Calculated properties

reaction MoH2Cp2* → MoH2(Cp)* + (Cp)* on Mo(110) precovered with 6.8 O per nm², 1.75 nm² of surface per periodic cell by rev-vdW-DF2 (remark: this method missed its lab check on clean surfaces' barriers; the clean surface was searched harder than the layer; the clean surface's value is doubtful) → change in apparent activation energy relative to the clean surface, both measured from the gas phase 1.32 eV